Computed values

[detailed balance with unit sticking on r²SCAN+rVV10//rev-vdW-DF2] SiH2F2/CoSi2(111) (Si-terminated) (remark: the same calculation in rev-vdW-DF2 missed its lab check on binding energies): log10 of the desorption rate constant in s⁻¹ (200 °C) = 13.0, log10 of the desorption rate constant in s⁻¹ (300 °C) = 13.3, log10 of the desorption rate constant in s⁻¹ (400 °C) = 13.4
[r2SCAN meta-GGA] wurtzite Al0.75Sc0.25N with substitutional Ca on 18.8% of cations, charge-compensated by N vacancies on 6.25% of the N sublattice, fully relaxed, single Al27Sc12Ca9N45 SQS, single domain (remark: the same calculation in r2SCAN+rVV10 missed its lab check): piezoelectric constant d33 = 37.0 pm/V, piezoelectric constant d31 = -13.9 pm/V, piezoelectric constant d15 = -2.2 pm/V, piezoelectric constant d33,f of a clamped film (along c) = 17.25 pm/V
[HSE06 hybrid DFT] wurtzite-phase AlN in which phosphorus occupies 8.33% of the anion positions, σ = 0, Al48P4N44 supercell (remark: the same calculation in r2SCAN+rVV10 missed its lab check): optical permittivity perpendicular to c = 4.52, optical permittivity along c = 4.81
[HSE06 hybrid DFT] interstitial hydrogen near the interface between amorphous ZrO2 and the underlying amorphous Al2O3, depth of 1.7 Å in amorphous Al2O3 from interface 1, 1 O neighbor(s) in charge state +1, 1 Al neighbor(s) in charge state -1 (remark: one site in one model; a metastable level; the H stays a proton, with its electrons on the stack's own atoms; this method missed its lab check): transition level above valence band of amorphous Al2O3 (0/-1) = 3.02 eV, transition level below conduction band of amorphous Al2O3 (0/-1) = 2.41 eV
[rev-vdW-DF2] cyclo[C(CH2CH3)CH2CH2CHCH] adsorbed on Ru(10-11): shortest bond from adsorbate C to surface Ru = 2.17 Å, shortest bond from adsorbate H to surface Ru = 1.84 Å, longest C-C bond length within the adsorbate = 1.54 Å, C-H bond length within the adsorbate = 1.20 Å
[ωB97X-D3(BJ)] gaseous NHCl, name: chlorohydridonitrogen: harmonic wavenumber (mode 1 of 3 in ascending order) = 808 cm-1, harmonic wavenumber (mode 2 of 3 in ascending order) = 1299 cm-1, harmonic wavenumber (mode 3 of 3 in ascending order) = 3407 cm-1
[ωB97X-D3(BJ)] Ni(CH2CHCH2)2 + HCl → Ni(CH2CHCH2)Cl + CH3CHCH2 (gas-phase protonolysis): Ni-C distance (reacting bond in the first reactant) = 1.97 Å, Ni-C Mayer bond order (reacting bond in the first reactant) = 1.75, Hirshfeld charge on the Ni in the first reactant = 0.10 e, H-Cl distance (reacting bond in the second reactant) = 1.28 Å, H-Cl Mayer bond order (reacting bond in the second reactant) = 0.99
[CCSD(T)//ωB97X-D3(BJ)] electron-impact ion-pair formation from gas-phase TeO2F2 giving TeOF2⁺ and O⁻ (remark: not checked against measurements): thermochemical threshold energy at 0 K = 11.78 eV
[HSE06 on r²SCAN+rVV10 geometries] 180° domain wall on (010) in ferroelectric orthorhombic Pca2_1 HfO2 with Gd substituted for Hf at the wall, same tetragonal distortion in both domains, no polar-layer offset, q = -1, defect at nonpolar parent coordinates (0, 0, 0), 53 Å² of DW per defect (remark: not checked against measurements; uncorrected for its images' field, which can attract the wall): binding energy to the wall (positive if they attract) = 0.048 eV, size of its energy difference between the two domains = 0.002 eV
[rev-vdW-DF2//r²SCAN+rVV10] clean (110) surface of molybdenum, reaction Mo(PhEt)2 → C16H19Mo* + H* (by C-H scission; Mo(PhEt)2 = bis(ethylbenzene)molybdenum) at a full inhibitor layer of 3-hexyne (bound by hexyne → C6H9* + ½ H2; 3.3 per nm²), surface cell area 1.54 nm² (remark: not checked against measurements): activation barrier (from the adsorbed state) = 2.24 eV
[r²SCAN+rVV10//PBE0-D3(BJ)] the gas-phase reaction CH3CH(CH3)NC(CH3)NC(CH3)CH3 → CH3CH(CH3)NCCH2 + CH3C(CH3)NH (remark: not checked against measurements): reaction enthalpy at 298 K = 131.6 kJ/mol
[r²SCAN+rVV10] t-HfO2 (110) slab in vacuum (P42/nmc, 6 cation layers), orientation given for a 3.6 × 3.6 × 5.2 Å bulk cell, excess oxygen bound as peroxide, 1 O per 26 Å² cell on each surface (remark: not checked against measurements): energy of the crystal that it was cut from relative to the bulk monoclinic (P21/c) phase = 127.8 meV per cation
[DD-RSH-CAM] hexagonal germanium dioxide, F interstitial defect (remark: a lower state may be missing; the host's gap may be too wide; this method missed its lab check): transition level above valence band (0/-1) = 4.02 eV, transition level below conduction band (0/-1) = 4.64 eV
[harmonic transition-state theory on RPBE//rev-vdW-DF2] reaction Mo(CH3NCH2)* → Mo* + CH3NCH2* on Si-terminated tetragonal MoSi2(112) (remark: no saddle was found on the path): log10 of the forward rate constant in s⁻¹ (200 °C) = -0.1, log10 of the forward rate constant in s⁻¹ (300 °C) = 2.5, log10 of the forward rate constant in s⁻¹ (400 °C) = 4.4, log10 of the backward rate constant in s⁻¹ (300 °C, per site at unit coverages) = 9.4
[PBE0-D3(BJ)//ωB97X-D3(BJ)] the gas-phase dissociation MnI(CO) → MnI + CO (remark: not checked against measurements): bond dissociation energy at 0 K = 0.76 eV
[rev-vdW-DF2 on r²SCAN+rVV10 geometries] a-SiO_x with x = 1.75 (simulation cell: Si40O70), reaction Si-O + NH3 → Si-NH2 + H-O of one molecule with one Si-O bond, scissile bond of 1.63 Å chosen to give a low-energy product, attacked Si center 4-fold coordinated by O, departing O 2-fold by Si with a bond angle of 139° (remark: not checked against measurements; the glass is a bond-switching model): energy of the molecule beside the bond before it reacts (relative to the free gas and the empty glass) = -0.35 eV
[PBE0-D3(BJ)//ωB97X-D3(BJ)] the gas-phase dissociative electron attachment e⁻ + SiClBr2 → SiBr2 + Cl⁻ (remark: not checked against measurements): thermochemical threshold energy at 0 K = -0.51 eV
[HSE06 hybrid DFT] zinc oxide, substitutional F impurity at the O site adjacent to a Zn monovacancy, charge 0, spin 1/2, about C1 symmetry, nucleus: Zn with 4 O at 1.93 to 2.01 Å, 2.01 Å from the atom with the most spin (remark: the isotropic part lacks core polarization): principal ⁶⁷Zn hyperfine value (smallest in size) = -13.6 MHz, principal ⁶⁷Zn hyperfine value (middle in size) = -20.0 MHz, principal ⁶⁷Zn hyperfine value (largest in size) = -20.8 MHz
[r²SCAN+rVV10 on r²SCAN geometries] Si(111) surface capped with one H per outermost atom and then modified by adding HF at an areal density of 2.6 nm⁻², recoil ejection of H from the surface, T = 0 K, cell area A = 1.15 nm², outward recoil ⊥ surface, H bound to 1 surface Si, height −1.44 Å relative to the topmost atom (remark: the same calculation in r2SCAN missed its lab check on differences between elements' cohesive energies): frozen-atom removal energy (to take neutral H far away with every atom frozen) = 3.65 eV
[r²SCAN+rVV10] unsupported 6-cation-layer (010) slab cleaved from ferroelectric o-ZrO2 (Pca21), polar c axis, +3% in-plane biaxial strain, unpassivated (remark: not checked against measurements; it may have no barrier to the lower form; only metastable; the k-mesh can miss a band edge): electron affinity (from the bulk band edge, mean of both faces) = 3.61 eV
[CCSD(T)//ωB97X-D3(BJ)] gas-phase dissociative electron attachment e⁻ + SiH3(dmp) → SiH3⁻ + dmp, dmp: 3-dimethylaminopropyl (remark: not checked against measurements): thermochemical threshold energy at 0 K = 2.29 eV
[r²SCAN-D4//ωB97X-D3(BJ)] e + SnF(NH2)2 → NH2 + SnF(NH2)+ + 2e (dissociative ionization, gas phase) (remark: not checked against measurements): thermochemical threshold energy at 0 K = 10.17 eV
[r²SCAN+rVV10] a-Si3N4 with 4.3 NH2/nm² and 4.3 NH/nm², reaction N-H* + MoO2Cl2 → N-MoO2Cl* + HCl at a full inhibitor layer of 1,2-ethanedithiol (bound by ethanedithiol + NH2* → C2H5S2* + NH3; 3.4 per nm²), less one molecule per cell,, surface cell area 1.16 nm² (remark: not checked against measurements; an unconfirmed saddle; its edge-sharing tetrahedra may be unusually reactive; one patch of a glass that a learned potential made; the reference layer relaxed to a lower form; the slab has a lower form): transition-state energy (relative to the separated reactants) = 0.15 eV, activation barrier (from the adsorbed state) = 0.98 eV
[RPBE//r²SCAN+rVV10] hydroxylated α-Al2O3(0001), with 15.3 bridging OH per nm², reaction O-H* + O-Zr(C5H5)(NMe2)2* → (O)2Zr(C5H5)(NMe2)* + HNMe2 (later ligand exchange; following O-H* + ZrCp(NMe2)3 → O-Zr(C5H5)(NMe2)2* + HNMe2; the grafted Zr is bonded to one O and two OH of the surface), 1.37 nm² cell (remark: not checked against measurements): reaction energy (to the separated products) = -1.02 eV, reaction energy (to the separated products, at the best site found) = -1.26 eV, reaction energy (to the adsorbed products, before desorption) = -0.35 eV, desorption energy of the gaseous product = -0.68 eV
[r²SCAN+rVV10] otherwise clean Si0.5Ge0.5(001)-2×1, strained to the lattice of Si (−2.0%), reaction Cl* + H* → HCl(g) (recombinative desorption) at the two atoms of one dimer (Si-Cl and Ge-H), 2.36 nm² cell (remark: one random arrangement of the alloy): zero-point correction to the reaction energy (to the separated products) = -0.07 eV
[scalar-relativistic r²SCAN] two-atom system of uncharged Sb and Bi in free space, most stable electronic state found within the spin-unrestricted approach: net number of unpaired spins (1.6 Å apart) = 0.00, net number of unpaired spins (1.8 Å apart) = 0.00, net number of unpaired spins (2 Å apart) = 0.00, net number of unpaired spins (2.2 Å apart) = 0.00, net number of unpaired spins (2.4 Å apart) = 0.00
[HSE06-D3(BJ)//r²SCAN+rVV10] amorphous AlOF, reaction AlBr3* → Al vacancy + AlBr3(g) at a top Al atom (originally bonded to 4 F and 2 O), in a rebuilt form of the surface, 1.39 nm² cell (remark: not checked against measurements; a state may be metastable; one site of one small amorphous model): desorption energy of the etch product = 4.59 eV
[r²SCAN + transition-state theory with r²SCAN vibrations] CuAl in C2/m, stoichiometric crystal, cell with β = 125° (remark: this method missed its lab check on diffusion in compounds; leaves out a mechanism that could be faster; a lower path may exist): Arrhenius activation energy at 300 °C of the net-transport (not tracer) diffusivity of whole formula units (along a) = 1.97 eV, log10 of the net-transport (not tracer) diffusivity of whole formula units in cm²/s at 100 °C (along a) = -27.2, log10 of the net-transport (not tracer) diffusivity of whole formula units in cm²/s at 300 °C (along a) = -17.9, log10 of the net-transport (not tracer) diffusivity of whole formula units in cm²/s at 400 °C (along a) = -15.3, prefactor of the net-transport (not tracer) diffusivity of whole formula units (along a) = 0.3 cm²/s, activation volume of the net-transport (not tracer) diffusivity of whole formula units (along a) = 0.91 atomic volumes
[transition-state theory on r²SCAN+rVV10] clean (111) surface of platinum, tricarbonyl(trimethylenemethane)ruthenium adsorbed on a full inhibitor layer of trimethoxy(propyl)silane (bound by Si(nPr)(OMe)3 → SiC6H15O3* + ½ H2; 1.8 per nm²), less one molecule per cell,, 1.67 nm² supercell, gas pressure 10 Pa (remark: not checked against measurements; with estimated vibrations): log10 of the equilibrium fractional coverage by the intact molecule, ignoring reactions (250 °C) = 0.0
[rev-vdW-DF2] the reaction cyclo[CCCHCHCHCH]* + O* → cyclo[CCCCHCHCH]* + OH* on Ir(111) (remark: this method missed its lab check): activation barrier from the separately adsorbed reactants = 1.62 eV
[r2SCAN meta-GGA] amorphous phase of In-Ga-Zn-O with 5:1:6 cation stoichiometry, Zn atom (bonded to 4 O; 3.16 Å from the defect) at an O vacancy holding one H (charge -1; as H on metal; the missing O was bonded to 2 In and 2 Zn; nearest metals Zn at 2.0 Å, Zn at 2.1 Å, In at 2.1 Å, In at 2.3 Å and In at 3.7 Å) (remark: such values missed their lab check; a learned potential made the glass; metals trap two of the electrons, and in HSE06 such forms are almost never as stable as charge +1; includes a lasting rearrangement of the glass): quadrupole coupling C_Q of ⁶⁷Zn = 13.3 MHz, field-gradient asymmetry η = 0.52
[r²SCAN+rVV10] lone chromium adatom on suspended monolayer graphene with a subnanometre one-ring pore (six C atoms removed) whose 6 edge atoms are each capped by one hydrogen atom, adatom at its binding site (remark: this method missed its lab check): distance from the sheet's mid-plane = 1.87 Å